DFT results

Q: What does r²SCAN+rVV10 with HSE06 band edges give for a monoclinic TaON (11-1)/monoclinic HfO₂ (11-1) stack?
A: The ΔE_v (TaON relative to HfO₂) is 1.08 eV and the ΔE_c (TaON relative to HfO₂) is -1.51 eV.

Task: estimate the r²SCAN+rVV10 result for the tetragonal CuAl₂ (110)/trigonal AlPO₄ (0001) interface.
Answer: minimum atom–atom distance between film and substrate 1.82 angstrom and interface dipole Δ -1.25 eV

Task: estimate the dielectric-dependent PBE0 result for amorphous Al1O0.33N0.78 on GaN (remark: a learned potential made the glass).
Answer: calculated E_g of the dielectric 4.36 eV

Task: estimate the r²SCAN+rVV10 result for the tetragonal WSi₂ (110)/cubic AlSb (111)B interface, lattice match 3 (remark: this method failed a lab check: work of separation).
Answer: work of separation 1.89 J m⁻²

Task: estimate the r²SCAN+rVV10 with HSE06 band edges result for a B1 LiF (100)/orthorhombic CaCl₂ (010) stack, lattice match 3.
Answer: ΔE_v (LiF relative to CaCl₂) -2.79 eV and ΔE_c (LiF relative to CaCl₂) 2.01 eV

Task: estimate the r²SCAN+rVV10 with HSE06 band edges result for a cubic KZnF₃ (100)/orthorhombic SrHfO₃ (010) stack.
Answer: ΔE_v (KZnF₃ relative to SrHfO₃) -1.81 eV and ΔE_c (KZnF₃ relative to SrHfO₃) -1.18 eV

Q: What does r²SCAN+rVV10 give for the α-W (100)/cubic NaBr (100) interface (remark: this method failed a lab check: work of separation)?
A: The work of separation is 0.528 J m⁻².

Q: What does r²SCAN+rVV10 give for the cubic FeCo (110)/cubic NaCl (110) interface, lattice match 2?
A: The minimum atom–atom distance between film and substrate is 2.86 angstrom and the interface dipole Δ is 1.91 eV.

Q: What does r²SCAN+rVV10 give for the TiN (001)/HfSiO₄ (100) interface (remark: this method failed a lab check: a work of adhesion's change between two substrates)?
A: The work of separation is 0.720 J m⁻², the W_ad (capped at 2γ_metal) is 0.724 J m⁻² and the wetting angle is 126 degrees.

Q: What does r²SCAN+rVV10 give for the face-centered cubic Au (111)/rhombohedral Ga₇Te₁₀ (01-12) interface (remark: this method failed a lab check: work of separation)?
A: The work of separation is 1.04 J m⁻².

As measured, the interface of GaAs with SrTiO3 has a valence band offset of 2.5 eV (GaAs's edge is the higher, film, (001) face, 298 K, epitaxial SrTiO3 on p-GaAs(001) with Ti prelayer, XPS). As measured, the interface of SrTiO3 with GaAs has a conduction band offset of 0.6 eV (in size, (001) face, SrTiO3 on GaAs(001), photoemission).
Task: estimate the r²SCAN+rVV10 with HSE06 band edges result for a cubic GaAs (110)/cubic SrTiO₃ (100) stack, lattice match 3.
Answer: ΔE_v (GaAs relative to SrTiO₃) 2.32 eV and ΔE_c (GaAs relative to SrTiO₃) 0.294 eV

Q: What does r²SCAN with HSE06 band edges give for an Ir₃Be/HfSiO₄ gate stack (remark: a learned potential made the glass; doubtful)?
A: The Schottky barrier height for holes is 3.89 eV.